Computed values

crystal & system & functional & remark & result \\
\hline
a-InGaZnO4 at a low density of 5.53 g/cm³ & In atom (bonded to 4 O; to 5 O without the defect; 2.47 Å from the defect) at an O vacancy holding one H (charge -1; as H on metal; the missing O was bonded to 1 In, 2 Ga and 1 Zn; nearest metals Ga at 1.8 Å, In at 2.5 Å, Ga at 2.5 Å, Zn at 2.7 Å and Zn at 2.9 Å) & LAK on r2SCAN geometries & such values missed their lab check, which had only other elements; a learned potential made the glass; it may ionize in a larger cell; metals trap two of the electrons, and in HSE06 such forms are almost never as stable as charge +1; includes a lasting rearrangement of the glass & C_Q (e²qQ/h) of ¹¹⁵In -231 MHz \\
non-crystalline In-Zn oxide of metal composition In:Zn = 1:3 & O atom (of a hydroxyl; neighbours Zn at 2.05 Å (which has 4 O), Zn at 2.09 Å (4 O), Zn at 2.13 Å (5 O); H at 0.968 Å; 0.97 Å from the defect) at interstitial H (charge +1; as a hydroxyl; nearest metals Zn at 2.3 Å, Zn at 2.4 Å, Zn at 2.5 Å, Zn at 2.6 Å and Zn at 2.7 Å) & r2SCAN with a full core hole & such values missed their lab check; a learned potential made the glass & chemical shift of the O K absorption edge onset vs. the same atom with the defect absent 1.56 eV; change in oxygen K-edge X-ray absorption centroid energy from that of the same atom without the defect 0.65 eV \\
5-layer stack of BN in Ab Ba Cb Ba Ab stacking & anion positions in capital letters, lowest atomic plane first & r2SCAN+rVV10 & not checked against measurements & interlayer E_bind (per interface) 21.43 meV/Å^2; change in electrostatic potential from the bottom vacuum to the top vacuum 0.0 mV; out-of-plane 2D polarization (positive upward) 0.000 pC/m \\
beta-Ga2O3 (C2/m) containing 1.6×10²¹ tungsten atoms per cubic centimeter in place of 4.17% of its gallium atoms & r2SCAN cell dimensions of the dopant-free crystal, periodic neutral dopants on 6-coordinate sites with O ligands, local point group m, spin-orbit effects excluded & LAK on r2SCAN geometries & not checked against measurements; dopant states pin the Fermi level, so the carrier count is an estimate & relative conduction band velocity at E_F assuming one electron per dopant (doped over undoped, with the dopant-array band-folding correction) 0.99; retained spectral weight (unfolded conduction band, at the level for 1 electron/dopant) 97 %; fraction of conduction-band weight on tungsten at the level one electron per dopant would fill to 0.8 %; projection of the pristine host conduction band onto the atom the dopant replaces, at the Fermi energy assuming one electron per dopant 2.1 % \\